Calculated properties

harmonic transition-state theory on r2SCAN+rVV10//rev-vdW-DF2 predicts that the reaction cyclo[C(CHC)CHCHCHCH]* → CHCHCHC(CH)CHC* on Ru(0001) precovered with 3.9 O per nm² (1.02 nm² cell) (remark: the same calculation in rev-vdW-DF2 missed its lab check on clean surfaces' barriers; the layer rearranges into a higher form than its reference, and a lower one may exist) has a base-10 logarithm of the forward reaction rate constant in s⁻¹ at 200 °C of 1.0, a base-10 logarithm of the forward reaction rate constant in s⁻¹ at 300 °C of 3.0, a base-10 logarithm of the forward reaction rate constant in s⁻¹ at 400 °C of 4.5 and a common logarithm of the rate constant of the back reaction in s⁻¹ at 300 °C of 8.5.
harmonic transition-state theory on rev-vdW-DF2 gives the reaction Mo(CO)4* → Mo(CO)3* + CO* on Mo(321) (remark: this method missed its lab check on barriers) a base-10 logarithm of the forward reaction rate constant in s⁻¹ at 200 °C of 6.9, a base-10 logarithm of the forward reaction rate constant in s⁻¹ at 300 °C of 7.8, a base-10 logarithm of the forward reaction rate constant in s⁻¹ at 400 °C of 8.5 and a log10 of the reverse reaction rate per site in s⁻¹ at unit coverages and 300 °C of 3.2.